Calculated properties

TiMoRe [Cmcm, No. 63] by r²SCAN -> titanium 3d density of states at the Fermi energy per eV per titanium atom 0.32, molybdenum 4d density of states at the Fermi energy per eV per molybdenum atom 0.36, rhenium 5d density of states at the Fermi energy per eV per rhenium atom 0.28
NiRu3P2 [Pmc21] by r²SCAN -> nickel 3d density of states at the Fermi energy per eV per nickel atom 0.88, ruthenium 4d density of states at the Fermi energy per eV per ruthenium atom 1.04, phosphorus 3p density of states at the Fermi energy per eV per phosphorus atom 0.17
EuCuIn4 [Cmcm, No. 63] by r²SCAN -> europium 5d density of states at the Fermi energy per eV per europium atom 0.38, europium 4f density of states at the Fermi energy per eV per europium atom 0.34, copper 3d density of states at the Fermi energy per eV per copper atom 0.070, indium 5s density of states at the Fermi energy per eV per indium atom 0.078, indium 5p density of states at the Fermi energy per eV per indium atom 0.22
Y4NiB14 [P4/mnc, No. 128] by r²SCAN -> yttrium 4d density of states at the Fermi energy per eV per yttrium atom 0.21, nickel 3d density of states at the Fermi energy per eV per nickel atom 0.37, boron 2p density of states at the Fermi energy per eV per boron atom 0.083
L12 Ag3Au [Pm-3m, No. 221] by r²SCAN -> silver 4d density of states at the Fermi energy per eV per silver atom 0.040, gold 5d density of states at the Fermi energy per eV per gold atom 0.061
GeTaTe4 [Cmc21] by r2SCAN+rVV10 -> germanium 4s density of states at the Fermi energy per eV per germanium atom 0.066, germanium 4p density of states at the Fermi energy per eV per germanium atom 0.20, tantalum 5d density of states at the Fermi energy per eV per tantalum atom 0.59, tellurium 5s density of states at the Fermi energy per eV per tellurium atom 0.023, tellurium 5p density of states at the Fermi energy per eV per tellurium atom 0.47
Ag5Co3F12 [P-62m, No. 189] by r2SCAN+U -> silver 4d density of states at the Fermi energy per eV per silver atom 0.50, cobalt 3d density of states at the Fermi energy per eV per cobalt atom 2.42, fluorine 2p density of states at the Fermi energy per eV per fluorine atom 0.17
LaCuAs2 [Fmm2, No. 42] by r²SCAN -> lanthanum 5d density of states at the Fermi energy per eV per lanthanum atom 0.12, lanthanum 4f density of states at the Fermi energy per eV per lanthanum atom 0.049, copper 3d density of states at the Fermi energy per eV per copper atom 0.086, arsenic 4s density of states at the Fermi energy per eV per arsenic atom 0.015, arsenic 4p density of states at the Fermi energy per eV per arsenic atom 0.19
Mg2Pt9In [P4/mmm] by r²SCAN -> platinum 5d density of states at the Fermi energy per eV per platinum atom 0.86, indium 5s density of states at the Fermi energy per eV per indium atom 0.14, indium 5p density of states at the Fermi energy per eV per indium atom 0.13
MnPt3Zn2 [P4/mmm, No. 123] by r²SCAN -> manganese 3d density of states at the Fermi energy per eV per manganese atom 0.20, platinum 5d density of states at the Fermi energy per eV per platinum atom 0.15, zinc 3d density of states at the Fermi energy per eV per zinc atom 0.008
MoRu3 [P-6m2, No. 187] by r²SCAN -> molybdenum 4d density of states at the Fermi energy per eV per molybdenum atom 0.88, ruthenium 4d density of states at the Fermi energy per eV per ruthenium atom 0.90
ReB2-type tungsten diboride by r²SCAN -> tungsten 5d density of states at the Fermi energy per eV per tungsten atom 0.24, boron 2p density of states at the Fermi energy per eV per boron atom 0.034
Fe3Co2 [P4/mmm, No. 123] by r²SCAN -> iron 3d density of states at the Fermi energy per eV per iron atom 0.34, cobalt 3d density of states at the Fermi energy per eV per cobalt atom 0.14
Sr2PdAu3Ge4 [P-4m2, No. 115] by r²SCAN -> strontium 4d density of states at the Fermi energy per eV per strontium atom 0.41, palladium 4d density of states at the Fermi energy per eV per palladium atom 0.39, gold 5d density of states at the Fermi energy per eV per gold atom 0.14, germanium 4s density of states at the Fermi energy per eV per germanium atom 0.079, germanium 4p density of states at the Fermi energy per eV per germanium atom 0.54
TlAg3Br2Cl6 [C2/m, No. 12] by r2SCAN+rVV10 -> thallium 6s density of states at the Fermi energy per eV per thallium atom 0.004, thallium 6p density of states at the Fermi energy per eV per thallium atom 0.005, silver 4d density of states at the Fermi energy per eV per silver atom 0.20, bromine 4p density of states at the Fermi energy per eV per bromine atom 0.29, chlorine 3p density of states at the Fermi energy per eV per chlorine atom 0.087
BiCuSe3 [C2/m, No. 12] by r2SCAN+rVV10 -> bismuth 6s density of states at the Fermi energy per eV per bismuth atom 0.014, bismuth 6p density of states at the Fermi energy per eV per bismuth atom 0.14, copper 3d density of states at the Fermi energy per eV per copper atom 0.33, selenium 4p density of states at the Fermi energy per eV per selenium atom 0.33
Hf2ZrZn [P4mm, No. 99] by r²SCAN -> hafnium 5d density of states at the Fermi energy per eV per hafnium atom 0.81, zirconium 4d density of states at the Fermi energy per eV per zirconium atom 1.26, zinc 3d density of states at the Fermi energy per eV per zinc atom 0.014
Hf2ZrBi [P21/m, No. 11] by r²SCAN -> hafnium 5d density of states at the Fermi energy per eV per hafnium atom 0.84, zirconium 4d density of states at the Fermi energy per eV per zirconium atom 1.22, bismuth 6s density of states at the Fermi energy per eV per bismuth atom 0.014, bismuth 6p density of states at the Fermi energy per eV per bismuth atom 0.12
TaNbMo4 [Cmmm, No. 65] by r²SCAN -> tantalum 5d density of states at the Fermi energy per eV per tantalum atom 0.32, niobium 4d density of states at the Fermi energy per eV per niobium atom 0.35, molybdenum 4d density of states at the Fermi energy per eV per molybdenum atom 0.32
EuPdGa3 [Cmcm, No. 63] by r²SCAN -> europium 5d density of states at the Fermi energy per eV per europium atom 0.31, europium 4f density of states at the Fermi energy per eV per europium atom 0.78, palladium 4d density of states at the Fermi energy per eV per palladium atom 0.15, gallium 4s density of states at the Fermi energy per eV per gallium atom 0.026, gallium 4p density of states at the Fermi energy per eV per gallium atom 0.20
YPd2Au [P4/mmm, No. 123] by r²SCAN -> yttrium 4d density of states at the Fermi energy per eV per yttrium atom 0.12, palladium 4d density of states at the Fermi energy per eV per palladium atom 0.084, gold 5d density of states at the Fermi energy per eV per gold atom 0.039
Sc6CuAg5 [Immm] by r²SCAN -> scandium 3d density of states at the Fermi energy per eV per scandium atom 0.88, copper 3d density of states at the Fermi energy per eV per copper atom 0.11, silver 4d density of states at the Fermi energy per eV per silver atom 0.064
Y8Si11 [Imm2] by r²SCAN -> yttrium 4d density of states at the Fermi energy per eV per yttrium atom 0.58, silicon 3p density of states at the Fermi energy per eV per silicon atom 0.17
La2PtCuAs2O2 [P-4m2, No. 115] by r²SCAN -> lanthanum 5d density of states at the Fermi energy per eV per lanthanum atom 0.13, lanthanum 4f density of states at the Fermi energy per eV per lanthanum atom 0.054, platinum 5d density of states at the Fermi energy per eV per platinum atom 0.51, copper 3d density of states at the Fermi energy per eV per copper atom 0.24, arsenic 4s density of states at the Fermi energy per eV per arsenic atom 0.016, arsenic 4p density of states at the Fermi energy per eV per arsenic atom 0.63
YPt2B2C (yttrium platinum borocarbide) [I4/mmm, No. 139] by r²SCAN -> yttrium 4d density of states at the Fermi energy per eV per yttrium atom 0.61, platinum 5d density of states at the Fermi energy per eV per platinum atom 0.29, boron 2p density of states at the Fermi energy per eV per boron atom 0.20, carbon 2p density of states at the Fermi energy per eV per carbon atom 0.14
Ag3(AsO4)2 [P-1, No. 2] by r²SCAN -> silver 4d density of states at the Fermi energy per eV per silver atom 0.32, arsenic 4s density of states at the Fermi energy per eV per arsenic atom 0.004, arsenic 4p density of states at the Fermi energy per eV per arsenic atom 0.013, oxygen 2p density of states at the Fermi energy per eV per oxygen atom 0.12
Ti3CoBe8 [R3m, No. 160] by r²SCAN -> titanium 3d density of states at the Fermi energy per eV per titanium atom 0.12, cobalt 3d density of states at the Fermi energy per eV per cobalt atom 0.072
Ag2InS3 [Cc, No. 9] by r²SCAN -> silver 4d density of states at the Fermi energy per eV per silver atom 0.48, indium 5s density of states at the Fermi energy per eV per indium atom 0.008, indium 5p density of states at the Fermi energy per eV per indium atom 0.037, sulfur 3p density of states at the Fermi energy per eV per sulfur atom 0.76
SrLaCuSi3 [Fmmm, No. 69] by r²SCAN -> strontium 4d density of states at the Fermi energy per eV per strontium atom 0.37, lanthanum 5d density of states at the Fermi energy per eV per lanthanum atom 1.09, lanthanum 4f density of states at the Fermi energy per eV per lanthanum atom 0.055, copper 3d density of states at the Fermi energy per eV per copper atom 0.10, silicon 3p density of states at the Fermi energy per eV per silicon atom 0.20
Ti4V2In3N3 [C2/c] by r²SCAN -> titanium 3d density of states at the Fermi energy per eV per titanium atom 0.81, vanadium 3d density of states at the Fermi energy per eV per vanadium atom 1.00, indium 5s density of states at the Fermi energy per eV per indium atom 0.016, indium 5p density of states at the Fermi energy per eV per indium atom 0.13, nitrogen 2p density of states at the Fermi energy per eV per nitrogen atom 0.046
Y6Ni2S [P21/c] by r²SCAN -> yttrium 4d density of states at the Fermi energy per eV per yttrium atom 0.95, nickel 3d density of states at the Fermi energy per eV per nickel atom 0.37, sulfur 3p density of states at the Fermi energy per eV per sulfur atom 0.051
SrLaRh [R-3m, No. 166] by r2SCAN+rVV10 -> strontium 4d density of states at the Fermi energy per eV per strontium atom 0.40, lanthanum 5d density of states at the Fermi energy per eV per lanthanum atom 0.54, lanthanum 4f density of states at the Fermi energy per eV per lanthanum atom 0.033, rhodium 4d density of states at the Fermi energy per eV per rhodium atom 0.088